Compound  Case  Method  Remark  Result
a-In-Zn-O (cation ratio In:Zn = 2:1)  In atom (bonded to 6 O at 2.05 to 2.52 Å), melt-quench model no. 5, without defects  r²SCAN  such values missed their lab check, which had only other elements; a learned potential made the glass  quadrupole coupling C_Q of ¹¹⁵In -185 MHz; field-gradient asymmetry η 0.79
a-InGaZnO (In:Ga:Zn = 4:1:1)  In atom (bonded to 5 O at 2.05 to 2.19 Å) (the lower in coupling of 2 such), melt-quench model no. 5, without defects  r²SCAN  such values missed their lab check, which had only other elements; a learned potential made the glass; the sign means little, as η is near 1  quadrupole coupling C_Q of ¹¹⁵In -172 MHz; field-gradient asymmetry η 0.96
a-InGaZnO (In:Ga:Zn = 10:1:1)  In atom (bonded to 6 O; 3.60 Å from the defect) at an O vacancy (charge +2; the missing O was bonded to 4 In; nearest metals In at 2.3 Å, In at 2.5 Å, In at 2.5 Å, In at 3.1 Å and In at 3.6 Å)  LAK on r2SCAN geometries  such values missed their lab check, which had only other elements; a learned potential made the glass  quadrupole coupling C_Q of ¹¹⁵In -189 MHz
a-In-Ga-O (cation ratio In:Ga = 2:1)  In atom (bonded to 5 O at 2.03 to 2.18 Å), melt-quench model no. 4, without defects  r²SCAN  such values missed their lab check, which had only other elements; a learned potential made the glass  quadrupole coupling C_Q of ¹¹⁵In -222 MHz; field-gradient asymmetry η 0.51